Simulation summary

Crystal	System	Theory	Calculated smallest direct gap [eV]	expt.
wurtz-stannite Cu₂ZnSiS₄	-2.4% equibiaxial strain in (001)	GGA-PBE	1.874	unstrained Cu2ZnSiS4 (wurtz-stannite, Pmn21): smallest direct gap = 3.48 eV (single crystal, E parallel to c, extrapolated to 0 K, piezoreflectance)